{"formula": "In1 P1", "sg": "F-43m, no. 216", "case": "C substituting for In at the In core of a 90° Shockley partial, Burgers vector 1/6⟨112⟩, line along ⟨110⟩, glide plane (111), core structure: glide set, with the double-period reconstruction, one defect per 16.7 Å of line", "xc": "r2SCAN", "remark": "this method missed its lab check in Si; the core shifts or is rebuilt, so it depends on the defects' spacing; includes the potential of a charged line, which depends on the cell", "binding energy to the dislocation (positive if they attract, Fermi level 64% of the way up the gap, charge +2 at the core and +1 in the bulk) [eV]": 1.48, "binding energy to the dislocation (positive if they attract, charge +1) [eV]": 1.45}
{"formula": "Si", "sg": "Fd-3m", "case": "interstitial Zr at the Frank partial of interstitial type, Burgers vector 1/3⟨111⟩, line along ⟨110⟩, fault plane (111), core structure: 5/7 ring, with every atom fourfold, one defect per 15.4 Å of line", "xc": "r2SCAN", "remark": "this method missed its lab check", "binding energy to the dislocation (positive if they attract, Fermi level 0.16 eV above the valence band) [eV]": 1.63, "binding energy to the dislocation (positive if they attract, Fermi level 0.42 eV above the valence band) [eV]": 1.80}
{"formula": "C1 Si1", "sg": "P63mc, no. 186", "case": "interstitial B at the core of the basal 90° Shockley partial dislocation with Si core atoms, 4H polytype, Burgers vector 1/3⟨1-100⟩, line along ⟨11-20⟩, glide plane (0001), core structure: glide set, with the double-period reconstruction, one defect per 12.3 Å of line", "xc": "HSE06 on r²SCAN geometries", "remark": "the same calculation in r2SCAN missed its lab check in Si; the clean core has a lower form, which was corrected for; the core shifts or is rebuilt, so it depends on the defects' spacing", "binding energy to the dislocation (positive if they attract, Fermi level 0.6 eV above the valence band) [eV]": 1.81, "binding energy to the dislocation (positive if they attract, Fermi level 2.91 eV above the valence band) [eV]": 4.12}